Simulation summary

Within rev-vdW-DF2, Cp adsorbed on Al/Cu-terminated θ-CuAl2(101) is found to have a shortest C–Al bond length between adsorbate and surface of 2.14 Å, a shortest C–Cu bond length between adsorbate and surface of 2.31 Å and a maximum C-C bond length within the adsorbate of 1.45 Å.
Within rev-vdW-DF2, CCCC(CF)O adsorbed on Al/Cu-terminated η2-CuAl (001) (b < c < a axis convention) (remark: the surface itself rearranges) is found to have a shortest C–Al bond length between adsorbate and surface of 2.00 Å, a shortest O–Al bond length between adsorbate and surface of 1.80 Å, a shortest C–Cu bond length between adsorbate and surface of 2.10 Å, a maximum C-C bond length within the adsorbate of 1.47 Å, a C-O bond length of the adsorbed species of 1.34 Å and a C-F bond length of the adsorbed species of 1.41 Å.
Within rev-vdW-DF2, CH₃CCH₂ on Al-terminated NiAl(100) is found to have a shortest C–Al bond length between adsorbate and surface of 2.05 Å, a longest C-H bond length in the adsorbate of 1.12 Å and a maximum C-C bond length within the adsorbate of 1.54 Å.